DFT results

[r2SCAN ΔSCF on r2SCAN+rVV10 geometries] pristine NiAl(110), C atom (bonded to 2 H, N and C) of intact adsorbed HNEtMe, adsorbed at a surface density of 1.08 × 10¹⁴ per cm² (remark: not checked against measurements): initial-state part of the C 1s shift (relative to C bonded to 2 H, N and C in gaseous HNEtMe, after adding the adsorbate-free surface's work function) = 1.74 eV